DFT results

Within r2SCAN+rVV10, rhombohedral Tl₃USb₃S₈ (space group R-3m) is found to have a hole mass (in the ab plane) of 14 m_e.
Within DFT-r2SCAN, orthorhombic SrPdGa₂Ge (space group Imm2) is found to have an interband ε2 (0.5 eV) of 26, an interband ε2 (0.75 eV) of 24, an interband ε2 (1 eV) of 21, an interband ε2 (1.25 eV) of 13, an interband ε2 (1.5 eV) of 13 and an interband ε2 (2 eV) of 21.
Within DFT-r2SCAN, hexagonal Y₃Rh₂IrSn₃ (space group P-62m) is found to have a field gradient Vzz (Y) of -1.74 ×10²¹ V/m², a field gradient's asymmetry (Y) of 0.41, a field gradient Vzz (Rh) of 15.9 ×10²¹ V/m², a field gradient's asymmetry (Rh) of 0.00, a field gradient Vzz (Sn) of 3.33 ×10²¹ V/m² and a field gradient's asymmetry (Sn) of 0.42.
Within DFT-r2SCAN, tetragonal yttrium palladium borocarbide (space group I4/mmm) is found to have a wavelength (dip in reflectance) of 490 nm and a reflectance (dip in reflectance) of 32 %.